Compound, Symmetry, Theory, Remark, Result
cubic TiPdAgAl, F-43m, PBE, -, "near-Fermi-level density of states (DOS, window half-width ≈ 0.2 eV) 0.545 states/eV per atom; mean carrier speed at the Fermi energy 2.398 10⁵ m/s"
trigonal TiSi2C3, P3m1, LDA, doubtful, effective mass of electrons 1.04 m_0